At the r²SCAN level, CaTiN2 (Pmmn) shows a lowest ω_opt(Γ) (< 0 if imaginary) of 122.4 cm^-1, a mean phonon thermal conductivity κph at a temperature of 300 K of 8.370 W m-1 K-1 and a κl,avg (300 K, no isotope scattering) of 8.451 W m-1 K-1.
According to GGA-PBEsol, rhombohedral Zn3Cd4S6Se (R3m, No. 160) (P = 2 GPa) has a lowest ω_opt(Γ) (< 0 if imaginary) of 23.06 cm^-1.
According to rVV10, trigonal Pt3Se4Te2 (P3m1, No. 156) (P = 1 GPa) has a lowest ω_opt(Γ) (< 0 if imaginary) of 31.98 cm^-1.
According to r²SCAN, orthorhombic ZnBaTe2O7 (Ama2, No. 40) (-1% biaxial strain parallel to (001)) has a lowest ω_opt(Γ) (< 0 if imaginary) of 59.78 cm^-1.
At the HSEsol level, cubic InCo7 (Fm-3m, No. 225) shows a lowest ω_opt(Γ) (< 0 if imaginary) of 109.5 cm^-1.
At the r²SCAN level, L12 Pt3In (Pm-3m) (+1.6% biaxial strain in the (111) plane, other dimensions held) shows a lowest ω_opt(Γ) (< 0 if imaginary) of 86.69 cm^-1.
According to PET-OMat-S (machine-learned potential), Ti3Ag (Pm-3n) has a lowest ω_opt(Γ) (< 0 if imaginary) of 116.7 cm^-1.
At the HSE level, TiSi2-type titanium digermanide (-0.5% biaxial strain parallel to (001)) shows a lowest ω_opt(Γ) (< 0 if imaginary) of 98.30 cm^-1.
At the HSE level, tetragonal TlRb2PO4 (I-42m, No. 121) shows a lowest ω_opt(Γ) (< 0 if imaginary) of -65.03 cm^-1.
According to r²SCAN, tetragonal tin monocarbide (P42/mnm, No. 136) (ε_[001] = +0.5%, uniaxial) has a lowest ω_opt(Γ) (< 0 if imaginary) of 49.79 cm^-1.
At the MACE-MPA-0 (machine-learned potential) level, Ti4PdAg (Cmmm) shows a lowest ω_opt(Γ) (< 0 if imaginary) of 94.99 cm^-1.
According to GGA-PBEsol, tetragonal Fe3WSi2 (P4/mmm, No. 123) (ε_[100] = +0.75%, uniaxial) has a lowest ω_opt(Γ) (< 0 if imaginary) of 125.9 cm^-1.